elementary step CH3CN* + O* → CH2CN* + OH* on Mo(110)
functional: harmonic transition-state theory on optB88-vdW//rev-vdW-DF2
remark: the same calculation in rev-vdW-DF2 missed its lab check on barriers
common logarithm of the rate constant of the forward reaction in s⁻¹ per site, at 200 °C and unit coverages: -6.6
common logarithm of the rate constant of the forward reaction in s⁻¹ per site, at 300 °C and unit coverages: -3.2
common logarithm of the rate constant of the forward reaction in s⁻¹ per site, at 400 °C and unit coverages: -0.8
base-10 logarithm of the per-site reverse rate constant in s⁻¹ at 300 °C and unit coverages: 8.9

free pair of neutral germanium and rubidium atoms, lowest electronic state found, relative to the separate atoms
functional: scalar-relativistic LDA
remark: not checked against measurements
interaction energy at a separation of 0.3 Å: 7661.3 eV
interaction energy at a separation of 0.35 Å: 5137.1 eV
interaction energy at a separation of 0.4 Å: 3588.7 eV
interaction energy at a separation of 0.45 Å: 2556.5 eV
interaction energy at a separation of 0.5 Å: 1873.3 eV
interaction energy at a separation of 0.6 Å: 1063.8 eV

bare (111) face of copper, reaction RuO4 → RuO3* + O* at a full inhibitor layer of trichloro(propyl)silane (bound by Si(nPr)Cl3 → SiC3H7Cl2* + Cl*; 2.0 per nm²), less one molecule per cell,, 1.48 nm² cell
functional: r2SCAN+rVV10
remark: the inhibitors move aside, over an unknown barrier
reacting Ru-O distance at the transition state: 2.59 angstrom
reacting Ru-Cu distance at the transition state: 2.61 angstrom
reacting O-Cu distance at the transition state: 1.87 angstrom

amorphous Al2O3 with 7.2 OH groups/nm², C atom (bonded to 2 H and 2 C) of intact adsorbed EtCOOH, coverage 0.90 per nm²
functional: r2SCAN ΔSCF on r2SCAN+rVV10 geometries
remark: not checked against measurements; one small patch, and a learned potential made the glass; the surface is metastable, as it has a lower form
core-level C 1s binding-energy shift (relative to C bonded to 2 H and 2 C in gaseous EtCOOH): -0.26 eV
initial-state part of the C 1s shift (relative to C bonded to 2 H and 2 C in gaseous EtCOOH): 0.54 eV
final-state (screening) part of the C 1s shift (relative to C bonded to 2 H and 2 C in gaseous EtCOOH): -0.80 eV

amorphous 1:1:4 indium-gallium-zinc oxide, O atom (of a hydroxyl; neighbours Zn at 2.07 Å (which has 4 O), In at 2.22 Å (5 O); H at 0.998 Å; 1.0 Å from the defect) at interstitial H (charge +1; as a hydroxyl; nearest metals Zn at 2.5 Å, In at 2.6 Å, Ga at 2.7 Å, In at 2.8 Å and Zn at 2.9 Å)
functional: r2SCAN with half a core hole
remark: such values missed their lab check; a learned potential made the glass
O K-edge absorption onset shift relative to the same atom without the defect: 1.35 eV
defect-induced shift of the same atom's O K-edge absorption centroid: 1.04 eV

gaseous NiCl(NH2), name: amidochloronickel
functional: ωB97M-V//ωB97X-D3(BJ)
remark: a ground state's spin is unsure; spin-contaminated
cation relaxation energy (E_relaxed − E_neutral geometry): -0.22 eV

α-cristobalite SiO2(101) slab with single (Q3) silanols at a coverage of 4.9 nm⁻², C atom (in C16H36MgN4; bonded to H, N and 2 C; one of 4 alike) of reacted bis(N,N'-diisopropylacetamidinato)magnesium (turned into C16H36MgN4 (with H2 from the slab, on O)), coverage 0.61 per nm²
functional: r2SCAN ΔSCF on r2SCAN+rVV10 geometries
remark: its lab check passed, but had no case like this; other products may be lower
C 1s XPS binding energy referred to the vacuum level of the surface before adsorption and calibrated to a single measured peak: 291.90 eV

polar o-ZrO2 with 3.12% of the cations replaced by Si, stress-free, one quasi-random Zr31SiO64 cell, single domain, axis 1 the long one and 3 along the polarization as counted from fluorite
functional: PBEsol
remark: not checked against measurements
C44: 71 GPa
C55: 70 GPa
C66: 100 GPa

Si–N bond scission by aqueous HF/HCl in the SiN_x model cluster Si(NH2)3-N(SiH3)2, 3 further explicit waters, etchant at 1 mol/L, its parts already together, associative path
functional: ωB97M-V/SMD//B3LYP-D4
remark: this method missed its lab check
IM3 adduct electronic energy (vs. free reactants): -165.8 kJ/mol
electronic energy of the fourth transition state relative to the separated reactants (Si-F forms): -153.8 kJ/mol
electronic energy of INT4 (adduct) relative to the separated reactants: -258.8 kJ/mol
electronic energy of the fifth transition state relative to the separated reactants (2 H transfers): -170.7 kJ/mol
electronic energy ΔE of intermediate 5 (adduct) with respect to the free reactants: -191.1 kJ/mol
electronic energy of the sixth transition state relative to the separated reactants (Si-N breaks): -176.5 kJ/mol

an O vacancy in amorphous In-Ga oxide (In:Ga = 2:1), 180-atom sample no. 4, Fermi level at the conduction band minimum, against ½O2
functional: HISS
remark: a learned potential made the glass; not checked against measurements; the highest saddle's energy is only estimated
sum of the lowest formation energy and the long-range migration barrier, charge +2: 4.07 eV

otherwise H-covered Si(001)-2×1, band of the antisymmetric Si-H stretch of SiH3 bonded to Si (2 modes per cell) at the reacting site after the step Si2H6(g) → Si2H5* + H* (at the two atoms of one dimer (bare Si and bare Si)), 2.4 nm² cell
functional: PBEsol
remark: not checked against measurements; the product may have lower forms
surface-normal component of the infrared intensity per cell: 54 km/mol

gaseous TiCl(OH), name: chloro(hydroxo)titanium
functional: ωB97M-V//ωB97X-D3(BJ)
Ti 4s component of the MO hosting the attached electron after geometry relaxation of the anion: 60 %
Ti 3d component of the MO hosting the attached electron after geometry relaxation of the anion: 35 %
share of the attached electron's orbital in the relaxed anion not accounted for by the isolated atoms' occupied shells: 5 %
r.m.s. radius of the attached electron's orbital in the geometry-optimised anion: 2.2 angstrom

amorphous 1:1:2 indium-gallium-zinc oxide, O atom (bonded to 2 In and 1 Ga; 3.24 Å from the defect) at an O vacancy holding two H (charge 0; as two H on metals; the missing O was bonded to 1 In, 1 Ga and 2 Zn; nearest metals In at 1.9 Å, Zn at 2.4 Å, Zn at 2.4 Å, Ga at 2.7 Å and Zn at 3.4 Å)
functional: LAK on r2SCAN geometries
remark: such values missed their lab check; a learned potential made the glass; includes a lasting rearrangement of the glass
¹⁷O quadrupole coupling constant (C_Q): -3.59 MHz

gas-phase reaction HfCl4 + Si(OH)(OSiH3)3 → Hf(OSi(OSiH3)3)Cl3 + HCl, second reactant: a molecular model of a lone silanol; surface modeled: silica
functional: ωB97M-V//ωB97X-D3(BJ)
remark: not checked against measurements
enthalpy of reaction at 298 K: -15.8 kJ/mol
Gibbs free energy of the products relative to the reactants at 100 °C and 1 bar: 2.7 kJ/mol
Gibbs free energy of the products relative to the reactants at 200 °C and 1 bar: 7.9 kJ/mol
Gibbs free energy of the products relative to the reactants at 300 °C and 1 bar: 13.2 kJ/mol
Gibbs free energy of the products relative to the reactants at 400 °C and 1 bar: 18.4 kJ/mol

slab model of the orthorhombic Pca21 ZrO2 (010) surface (free-standing, 6 cation layers), polar axis c, with 2 HF taken up on each face per 27 Å² cell
functional: r2SCAN on r2SCAN+rVV10 geometries
remark: not checked against measurements; sensitive to the arrangement of H
abs(E_vac(top face) − E_vac(bottom face)): 0.15 eV

β-Si3N4(0001) terminated with 6.0 Cl/nm² and 6.0 NH/nm², aniline adsorbed, 1.50 nm² cell
functional: transition-state theory on optB88-vdW//r2SCAN+rVV10
remark: not checked against measurements
base-10 logarithm of the rate constant for desorption of the intact molecule in s⁻¹ at 150 °C: 11.6
base-10 logarithm of the rate constant for desorption of the intact molecule in s⁻¹ at 250 °C: 12.6

tantalum in Im-3m, freestanding (111) thin film (t = 1.15 nm), 12 atomic layers
functional: r2SCAN
remark: magnetic here, unlike the bulk, perhaps spuriously; functionals differ widely on its moments
density of states at the Fermi level: 0.867 states/(eV atom)

(301) boundary between β-Sn grains tilted symmetrically about [010]
functional: PBEsol
remark: not checked against measurements; the work of separation may be too high; may depend on the cell's size
separation work: 1.03 J m⁻²

CH3* → CH2* + H* on the Si-terminated (10-11) surface of hexagonal MoSi2
functional: RPBE//rev-vdW-DF2
activation energy from the adsorbed reactant: 1.07 eV

gaseous LaO, name: lanthanum monoxide
functional: ωB97M-V//ωB97X-D3(BJ)
cation relaxation energy (E_relaxed − E_neutral geometry): -0.14 eV

diamond (carbon), substitutional vanadium dopant, neutral, 1 unpaired electron, 1e20 defects/cm³
functional: r2SCAN + T-matrix and Boltzmann transport
remark: this method missed its lab check; leaves out scattering by the defect's spin or reorientation; rough, as its electronic state depends on the k-points
lattice thermal conductivity κ_L at 200 K: 779 W/mK
lattice thermal conductivity κ_L at 400 K: 439 W/mK
lattice thermal conductivity κ_L at 600 K: 390 W/mK

Zr-doped anatase TiO2 (1 Zr replacing Ti per 8 f.u.), (001) film at -2% biaxial strain, space group P1, the ideal anatase cell's axes a ≤ b, single domain at 0 K and fixed strain
functional: r2SCAN+rVV10 with PBEsol's Born charges and ε∞
remark: this method missed its lab check
⟨ε_s⟩: 36.4
static relative permittivity along the film normal: 25.8
a-axis static dielectric constant: 41.7
b-axis static dielectric constant: 41.7
static ε_r along c: 25.8

gaseous [AlMe2Cl]2, name: chlorodimethylaluminium dimer
functional: ωB97M-V//ωB97X-D3(BJ)
Al 3p contribution to the orbital occupied by the extra electron in the rearranged anion: 42 %
C 2p contribution to the orbital occupied by the extra electron in the rearranged anion: 16 %
Cl 3p contribution to the orbital occupied by the extra electron in the rearranged anion: 11 %
Al 3s contribution to the orbital occupied by the extra electron in the rearranged anion: 10 %
H 1s contribution to the orbital occupied by the extra electron in the rearranged anion: 5 %
C 2s contribution to the orbital occupied by the extra electron in the rearranged anion: 4 %

antipolar Hf0.5Zr0.5O2 (orthorhombic, Pbca, No. 61) with cation-site occupancies of 6.25% Al and 3.12% Ge and a compensating O-site vacancy fraction of 1.56%, stress-free, one quasi-random Zr15Hf14Al2GeO63 cell
functional: HSE06 on r2SCAN+rVV10 geometries
remark: not checked against measurements
highest occupied level relative to that of the polar Pca2_1 phase, aligned at the anions: 0.07 eV
conduction band edge relative to that of the polar Pca21 phase, with levels aligned at the anions: 0.13 eV